trigonal PtKO6I (P312); MACE-MPA-0 (machine-learned potential); lowest optical phonon at the zone centre (negative if imaginary): 93.26 cm⁻¹
cubic SnNiMn (F-43m); SevenNet-0 (machine-learned potential); lowest optical phonon at the zone centre (negative if imaginary): 163.0 cm⁻¹
orthorhombic InPt3Rh (Cmcm); MACE-MPA-0 (machine-learned potential); lowest optical phonon at the zone centre (negative if imaginary): 55.75 cm⁻¹
orthorhombic InRh3Mg2 (Cmmm); GGA-PBEsol; lowest optical phonon at the zone centre (negative if imaginary): 79.41 cm⁻¹
monoclinic ThNa2K2O4 (C2/m); GGA-PBEsol; lowest optical phonon at the zone centre (negative if imaginary): 98.50 cm⁻¹
Ta3WMo (C2/m); EAM (force field); lowest optical phonon at the zone centre (negative if imaginary): 88.95 cm⁻¹
trigonal VHf2CN2 (P3m1); GGA-PBEsol; lowest optical phonon at the zone centre (negative if imaginary): 101.9 cm⁻¹
trigonal TlScGeBr6 (P312); GGA-PBEsol; lowest optical phonon at the zone centre (negative if imaginary): 18.97 cm⁻¹
tetragonal Rh2LaP2 (I4/mmm); GGA-PBEsol; lowest optical phonon at the zone centre (negative if imaginary): 94.35 cm⁻¹
Fe6Co (R-3); EAM (force field); lowest optical phonon at the zone centre (negative if imaginary): 113.6 cm⁻¹
monoclinic PdV5 (C2/m); MEAM (force field) (remark: doubtful: it relaxed to a cell whose proportions differ from the given one's by over 8%); lowest optical phonon at the zone centre (negative if imaginary): 152.0 cm⁻¹
monoclinic Sn2Ge2S3Se5 (Pm); rVV10; lowest optical phonon at the zone centre (negative if imaginary): 53.36 cm⁻¹
tetragonal Sn2Ir2Ba (P4/nmm); PET-MAD-S 1.6 (machine-learned potential); lowest optical phonon at the zone centre (negative if imaginary): 42.74 cm⁻¹
monoclinic Ca6SeTe5 (C2/m); GGA-PBEsol; lowest optical phonon at the zone centre (negative if imaginary): 69.99 cm⁻¹
Zr6Fe7 (R-3m); PET-OMat-S (machine-learned potential); lowest optical phonon at the zone centre (negative if imaginary): 70.00 cm⁻¹
MnSnSb2O8 (Cmmm); PET-OMat-S (machine-learned potential) (remark: not the ground state); lowest optical phonon at the zone centre (negative if imaginary): -65.10 cm⁻¹
monoclinic Ni7Pt2Co2 (C2/m); GGA-PBEsol; lowest optical phonon at the zone centre (negative if imaginary): 94.78 cm⁻¹
orthorhombic Ag3Co5 (Imm2); SevenNet-0 (machine-learned potential); lowest optical phonon at the zone centre (negative if imaginary): 48.50 cm⁻¹
tetragonal SnPt8 (I4/mmm); GGA-PBEsol; lowest optical phonon at the zone centre (negative if imaginary): 84.81 cm⁻¹
monoclinic In2B2PAs3 (Cm); PET-OMat-S (machine-learned potential); lowest optical phonon at the zone centre (negative if imaginary): 36.10 cm⁻¹
monoclinic BiSnAu2In (C2/m); MACE-MPA-0 (machine-learned potential); lowest optical phonon at the zone centre (negative if imaginary): 24.92 cm⁻¹
tetragonal Sn4AuIr (P4/mmm); GGA-PBEsol; lowest optical phonon at the zone centre (negative if imaginary): 62.35 cm⁻¹
rhombohedral FeCr3 (R-3m); MEAM (force field); lowest optical phonon at the zone centre (negative if imaginary): 104.4 cm⁻¹
cubic Ba2PoMnO6 (Fm-3m); GGA-PBEsol (remark: not the ground state); lowest optical phonon at the zone centre (negative if imaginary): 80.97 cm⁻¹
rhombohedral Pt3Te8 (R-3); GGA-PBEsol; lowest optical phonon at the zone centre (negative if imaginary): 47.70 cm⁻¹
NiSnSb (Pmn21); GGA-PBEsol; lowest optical phonon at the zone centre (negative if imaginary): 80.49 cm⁻¹
YMnVSi2 (I-4m2); r2SCAN meta-GGA (remark: doubtful); lowest optical phonon at the zone centre (negative if imaginary): 147.5 cm⁻¹
ZrRh5Al4 (P4/mmm); GGA-PBEsol; lowest optical phonon at the zone centre (negative if imaginary): 66.63 cm⁻¹
monoclinic CoRh2Se6 (C2/m); GGA-PBEsol; lowest optical phonon at the zone centre (negative if imaginary): 80.82 cm⁻¹
monoclinic CuAsF5 (C2/c); SevenNet-0+D3(BJ) (machine-learned potential) (remark: not the ground state); lowest optical phonon at the zone centre (negative if imaginary): 46.50 cm⁻¹
monoclinic Pt4Fe3Ti2 (C2/m); GGA-PBEsol; lowest optical phonon at the zone centre (negative if imaginary): 79.01 cm⁻¹
Cs2ThI6 (Fm-3m); PET-MAD-S 1.6 (machine-learned potential); lowest optical phonon at the zone centre (negative if imaginary): 29.09 cm⁻¹